First-principles data

* orthorhombic yttrium aluminum sulfide Y3AlS6 (Cmc2_1): r2SCAN meta-GGA mean Bader charge on yttrium atoms 2.05 e, mean Bader charge on aluminum atoms 2.35 e, mean Bader charge on sulfur atoms -1.42 e
* tetragonal cesium lead fluoride Cs3Pb2F7 (I4/mmm): r2SCAN meta-GGA mean Bader charge on cesium atoms 0.91 e, mean Bader charge on lead atoms 1.57 e, mean Bader charge on fluorine atoms -0.84 e